First-principles data

r2SCAN predicts that Ca$_{6}$MgZn$_{2}$ (space group Immm, #71) has a calcium 3d density of states at the Fermi energy per eV per calcium atom of 0.85 and a zinc 3d density of states at the Fermi energy per eV per zinc atom of 0.005. r2SCAN predicts that Y$_{2}$ZrIn$_{3}$ (space group P4/mmm, #123) has an yttrium 4d density of states at the Fermi energy per eV per yttrium atom of 0.85, a zirconium 4d density of states at the Fermi energy per eV per zirconium atom of 1.23, an indium 5s density of states at the Fermi energy per eV per indium atom of 0.035 and an indium 5p density of states at the Fermi energy per eV per indium atom of 0.27. r2SCAN gives Pd$_{7}$AuGe$_{2}$ (space group I4/mmm, #139) a palladium 4d density of states at the Fermi energy per eV per palladium atom of 0.24, a gold 5d density of states at the Fermi energy per eV per gold atom of 0.21, a germanium 4s density of states at the Fermi energy per eV per germanium atom of 0.073 and a germanium 4p density of states at the Fermi energy per eV per germanium atom of 0.36. r2SCAN predicts that ScMgCu$_{2}$Ga$_{2}$ (space group P-3m1, #164) has a scandium 3d density of states at the Fermi energy per eV per scandium atom of 0.88, a copper 3d density of states at the Fermi energy per eV per copper atom of 0.13, a gallium 4s density of states at the Fermi energy per eV per gallium atom of 0.022 and a gallium 4p density of states at the Fermi energy per eV per gallium atom of 0.50.